At the r2SCAN+rVV10 level, the originally adsorbate-free (111) facet of bixbyite In₂O₃ after an uptake of 3.4 HF per nm² (surface unit cell of 1.78 nm²) (remark: a rebuilt layer, which a real surface needn't reach) shows a mean Bader charge before the modification (surface In bonded to 1 F of the added atoms) of 1.90 e, a mean Bader charge after the modification (surface In bonded to 1 F of the added atoms) of 1.98 e, a mean length of the intact back bonds to O before the modification (surface In bonded to 1 F of the added atoms) of 2.159 Å and a mean length of the intact back bonds to O after the modification (surface In bonded to 1 F of the added atoms) of 2.193 Å. At the r2SCAN+rVV10 level, initially clean MgO(100) with 8.5 adsorbed HF molecules per nm² (surface unit cell of 1.41 nm²) (remark: a rebuilt layer, which a real surface needn't reach) shows a mean Bader charge before the modification (lifted surface O bonded to 2 H of the added atoms) of -1.74 e, a mean Bader charge after the modification (lifted surface O bonded to 2 H of the added atoms) of -1.25 e, a mean length of the intact back bonds to Mg before the modification (lifted surface O bonded to 2 H of the added atoms) of 2.098 Å and a mean length of the intact back bonds to Mg after the modification (lifted surface O bonded to 2 H of the added atoms) of 2.113 Å. According to r2SCAN+rVV10, the hydroxylated β-Ga₂O₃(010) surface (5.8 terminal OH nm⁻², 5.8 bridging OH nm⁻²) after substitution of Br for 8.7 OH nm⁻² (surface unit cell of 1.37 nm²) (remark: a rebuilt layer, which a real surface needn't reach) has a mean Bader charge before the modification (lifted surface Ga bonded to 4 Br of the added atoms) of 1.95 e and a mean Bader charge after the modification (lifted surface Ga bonded to 4 Br of the added atoms) of 1.41 e. According to r2SCAN+rVV10, S-covered Al(111) at a coverage of 1.2 S atoms/nm², starting from the clean surface (surface unit cell of 0.83 nm²) has a mean Bader charge before the modification (surface Al bonded to 1 S of the added atoms) of 0.01 e, a mean Bader charge after the modification (surface Al bonded to 1 S of the added atoms) of 0.57 e, a mean length of the intact back bonds to Al before the modification (surface Al bonded to 1 S of the added atoms) of 2.833 Å and a mean length of the intact back bonds to Al after the modification (surface Al bonded to 1 S of the added atoms) of 2.871 Å. At the r2SCAN+rVV10 level, initially bare α-quartz SiO2(0001), closed by siloxane bridges, after adsorbing 1.4 HF per nm² (1.44 nm² cell) (remark: a rebuilt layer, which a real surface needn't reach) shows a mean Bader charge before the modification (surface O bonded to 1 H of the added atoms) of -1.68 e, a mean Bader charge after the modification (surface O bonded to 1 H of the added atoms) of -1.49 e, a mean length of the intact back bonds to Si before the modification (surface O bonded to 1 H of the added atoms) of 1.623 Å and a mean length of the intact back bonds to Si after the modification (surface O bonded to 1 H of the added atoms) of 1.602 Å. According to r2SCAN+rVV10, initially bare rutile TiO2(110), after adsorbing 7.8 HF per nm² (1.15 nm² cell) (remark: a rebuilt layer, which a real surface needn't reach; sensitive to the slab's thickness) has a mean Bader charge before the modification (lifted surface O bonded to 3 H of the added atoms) of -1.04 e and a mean Bader charge after the modification (lifted surface O bonded to 3 H of the added atoms) of -1.21 e. According to r2SCAN+rVV10, β-Si3N4(0001) with 6.0 F and 6.0 NH per nm², after adsorbing 4.0 HF per nm² (1.50 nm² cell) (remark: a rebuilt layer, which a real surface needn't reach) has a mean Bader charge before the modification (surface N bonded to 1 H of the added atoms) of -2.42 e, a mean Bader charge after the modification (surface N bonded to 1 H of the added atoms) of -2.04 e, a mean length of the intact back bonds to Si before the modification (surface N bonded to 1 H of the added atoms) of 1.728 Å and a mean length of the intact back bonds to Si after the modification (surface N bonded to 1 H of the added atoms) of 1.686 Å. According to r2SCAN+rVV10, initially bare W(110), after adsorbing 3.5 H per nm² (0.85 nm² cell) has a mean Bader charge before the modification (surface W bonded to 1 H of the added atoms) of -0.07 e, a mean Bader charge after the modification (surface W bonded to 1 H of the added atoms) of 0.09 e, a mean length of the intact back bonds to W before the modification (surface W bonded to 1 H of the added atoms) of 2.717 Å and a mean length of the intact back bonds to W after the modification (surface W bonded to 1 H of the added atoms) of 2.723 Å. At the r2SCAN+rVV10 level, O-covered Ru(101̄0) at a coverage of 26.2 O atoms/nm², starting from the clean surface (surface unit cell of 0.92 nm²) (remark: a rebuilt layer, which a real surface needn't reach; r2SCAN+rVV10's magnetism here may be an artefact) shows a mean Bader charge before the modification (surface Ru bonded to 1 O of the added atoms) of 0.05 e, a mean Bader charge after the modification (surface Ru bonded to 1 O of the added atoms) of 0.24 e, a mean length of the intact back bonds to Ru before the modification (surface Ru bonded to 1 O of the added atoms) of 2.668 Å and a mean length of the intact back bonds to Ru after the modification (surface Ru bonded to 1 O of the added atoms) of 2.658 Å. At the r2SCAN+rVV10 level, aminated monoclinic HfO2(001), with 3.8 bridging NH2 and 3.8 bridging OH per nm², after adsorbing 7.6 HCl per nm² (1.05 nm² cell) (remark: a rebuilt layer, which a real surface needn't reach; the starting surface has a lower form) shows a mean Bader charge before the modification (surface Hf bonded to 1 Cl of the added atoms) of 2.69 e, a mean Bader charge after the modification (surface Hf bonded to 1 Cl of the added atoms) of 2.71 e, a mean length of the intact back bonds to N, O before the modification (surface Hf bonded to 1 Cl of the added atoms) of 2.142 Å and a mean length of the intact back bonds to N, O after the modification (surface Hf bonded to 1 Cl of the added atoms) of 2.125 Å. According to r2SCAN+rVV10, 4H-SiC(0001), with one H on each top Si atom, after adsorbing 2.0 HCl per nm² (surface unit cell of 0.98 nm²) (remark: a rebuilt layer, which a real surface needn't reach; on the hexagonally stacked one of this polytype's two terraces) has a mean Bader charge before the modification (surface Si bonded to 1 Cl of the added atoms) of 2.87 e, a mean Bader charge after the modification (surface Si bonded to 1 Cl of the added atoms) of 2.94 e, a mean length of the intact back bonds to C before the modification (surface Si bonded to 1 Cl of the added atoms) of 1.879 Å and a mean length of the intact back bonds to C after the modification (surface Si bonded to 1 Cl of the added atoms) of 1.858 Å. At the r2SCAN+rVV10 level, Br-adsorbed RuAl(110) (θ = 16.0 Br/nm², initially adsorbate-free surface) (surface unit cell of 1.00 nm²) (remark: a rebuilt layer, which a real surface needn't reach; r2SCAN+rVV10's magnetism here may be an artefact) shows a mean Bader charge before the modification (lifted surface Al bonded to 4 Br of the added atoms) of 1.72 e and a mean Bader charge after the modification (lifted surface Al bonded to 4 Br of the added atoms) of 2.36 e. At the r2SCAN+rVV10 level, initially bare α-Al2O3(0001), after adsorbing 0.7 HBr per nm² (1.37 nm² cell) shows a mean Bader charge before the modification (surface O bonded to 1 H of the added atoms) of -1.71 e, a mean Bader charge after the modification (surface O bonded to 1 H of the added atoms) of -1.52 e, a mean length of the intact back bonds to Al before the modification (surface O bonded to 1 H of the added atoms) of 1.791 Å and a mean length of the intact back bonds to Al after the modification (surface O bonded to 1 H of the added atoms) of 1.953 Å. According to r2SCAN+rVV10, S-covered Cu(110) at a coverage of 11.2 S atoms/nm², starting from the clean surface (surface unit cell of 0.72 nm²) (remark: a rebuilt layer, which a real surface needn't reach) has a mean Bader charge before the modification (surface Cu bonded to 2 S of the added atoms) of 0.00 e, a mean Bader charge after the modification (surface Cu bonded to 2 S of the added atoms) of 0.25 e, a mean length of the intact back bonds to Cu before the modification (surface Cu bonded to 2 S of the added atoms) of 2.502 Å and a mean length of the intact back bonds to Cu after the modification (surface Cu bonded to 2 S of the added atoms) of 2.557 Å. According to r2SCAN+rVV10, O-adsorbed cubic TaN(100) (θ = 10.4 O/nm², initially adsorbate-free surface) (surface unit cell of 0.77 nm²) (remark: a rebuilt layer, which a real surface needn't reach; r2SCAN+rVV10's magnetism here may be an artefact; the slab may be too thin; the starting surface has a lower form) has a mean Bader charge before the modification (surface Ta bonded to 2 O of the added atoms) of 1.90 e, a mean Bader charge after the modification (surface Ta bonded to 2 O of the added atoms) of 2.12 e, a mean length of the intact back bonds to N before the modification (surface Ta bonded to 2 O of the added atoms) of 2.219 Å and a mean length of the intact back bonds to N after the modification (surface Ta bonded to 2 O of the added atoms) of 2.137 Å. According to r2SCAN+rVV10, H-covered Ir(100) at a coverage of 13.6 H atoms/nm², starting from the clean surface (surface unit cell of 1.18 nm²) has a mean Bader charge before the modification (surface Ir bonded to 2 H of the added atoms) of -0.06 e, a mean Bader charge after the modification (surface Ir bonded to 2 H of the added atoms) of 0.12 e, a mean length of the intact back bonds to Ir before the modification (surface Ir bonded to 2 H of the added atoms) of 2.673 Å and a mean length of the intact back bonds to Ir after the modification (surface Ir bonded to 2 H of the added atoms) of 2.687 Å. According to r2SCAN+rVV10, Si(110), with one H on each top Si atom, after replacing 2.4 H per nm² by Br (1.25 nm² cell) has a mean Bader charge before the modification (surface Si bonded to 1 Br of the added atoms) of 0.67 e, a mean Bader charge after the modification (surface Si bonded to 1 Br of the added atoms) of 0.43 e, a mean length of the intact back bonds to Si before the modification (surface Si bonded to 1 Br of the added atoms) of 2.346 Å and a mean length of the intact back bonds to Si after the modification (surface Si bonded to 1 Br of the added atoms) of 2.345 Å. At the r2SCAN+rVV10 level, initially bare amorphous InGaZnO4, after adsorbing 7.7 HF per nm² (1.16 nm² cell) (remark: a rebuilt layer, which a real surface needn't reach; one patch of a glass that a learned potential made) shows a mean Bader charge before the modification (surface Ga bonded to 2 F of the added atoms) of 1.94 e, a mean Bader charge after the modification (surface Ga bonded to 2 F of the added atoms) of 2.04 e, a mean length of the intact back bonds to O before the modification (surface Ga bonded to 2 F of the added atoms) of 1.866 Å and a mean length of the intact back bonds to O after the modification (surface Ga bonded to 2 F of the added atoms) of 1.907 Å. According to r2SCAN+rVV10, fluorinated monoclinic-phase ZrO₂(001), 7.5 bridging F per nm², after adsorbing 3.7 HF per nm² (surface unit cell of 1.07 nm²) has a mean Bader charge before the modification (surface O bonded to 1 H of the added atoms) of -1.19 e, a mean Bader charge after the modification (surface O bonded to 1 H of the added atoms) of -1.26 e, a mean length of the intact back bonds to Zr before the modification (surface O bonded to 1 H of the added atoms) of 1.951 Å and a mean length of the intact back bonds to Zr after the modification (surface O bonded to 1 H of the added atoms) of 2.101 Å. At the r2SCAN+rVV10 level, GaN(0001) after 5.7 HCl per nm² adsorb on a surface having three Ga–OH and one Ga–H₂O per four top-layer Ga atoms (surface unit cell of 1.05 nm²) (remark: a rebuilt layer, which a real surface needn't reach; the polar slab has an unscreened field; the starting surface has a lower form) shows a mean Bader charge before the modification (lifted surface Ga bonded to 1 Cl of the added atoms) of 1.74 e, a mean Bader charge after the modification (lifted surface Ga bonded to 1 Cl of the added atoms) of 1.96 e, a mean length of the intact back bonds to N before the modification (lifted surface Ga bonded to 1 Cl of the added atoms) of 1.945 Å and a mean length of the intact back bonds to N after the modification (lifted surface Ga bonded to 1 Cl of the added atoms) of 2.048 Å. At the r2SCAN+rVV10 level, Cl-covered Pd(110) at a coverage of 18.7 Cl atoms/nm², starting from the clean surface (surface unit cell of 0.86 nm²) (remark: a rebuilt layer, which a real surface needn't reach; its electronic state is in doubt; r2SCAN+rVV10's magnetism here may be an artefact) shows a mean Bader charge before the modification (lifted surface Pd bonded to 4 Cl of the added atoms) of -0.02 e, a mean Bader charge after the modification (lifted surface Pd bonded to 4 Cl of the added atoms) of 0.65 e, a mean length of the intact back bonds to Pd before the modification (lifted surface Pd bonded to 4 Cl of the added atoms) of 2.751 Å and a mean length of the intact back bonds to Pd after the modification (lifted surface Pd bonded to 4 Cl of the added atoms) of 3.032 Å. At the r2SCAN+rVV10 level, initially bare Si0.5Ge0.5(100), with buckled dimers (p(2×2)), after adsorbing 8.2 F per nm² (surface unit cell of 1.23 nm²) (remark: a rebuilt layer, which a real surface needn't reach; one random arrangement of the alloy) shows a mean Bader charge before the modification (lifted surface Si bonded to 3 F of the added atoms) of 0.03 e and a mean Bader charge after the modification (lifted surface Si bonded to 3 F of the added atoms) of 2.62 e. At the r2SCAN+rVV10 level, S-adsorbed NiAl(110) (θ = 4.3 S/nm², initially adsorbate-free surface) (surface unit cell of 0.92 nm²) shows a mean Bader charge before the modification (surface Al bonded to 1 S of the added atoms) of 1.51 e, a mean Bader charge after the modification (surface Al bonded to 1 S of the added atoms) of 1.82 e, a mean length of the intact back bonds to Ni before the modification (surface Al bonded to 1 S of the added atoms) of 2.508 Å and a mean length of the intact back bonds to Ni after the modification (surface Al bonded to 1 S of the added atoms) of 2.495 Å. At the r2SCAN+rVV10 level, an H-decorated MoS₂ single layer, 8.6 H adatoms per nm² (surface unit cell of 1.40 nm²) (remark: a rebuilt layer, which a real surface needn't reach) shows a mean Bader charge before the modification (surface S bonded to 1 H of the added atoms) of -0.66 e, a mean Bader charge after the modification (surface S bonded to 1 H of the added atoms) of -0.30 e, a mean length of the intact back bonds to Mo before the modification (surface S bonded to 1 H of the added atoms) of 2.403 Å and a mean length of the intact back bonds to Mo after the modification (surface S bonded to 1 H of the added atoms) of 2.654 Å.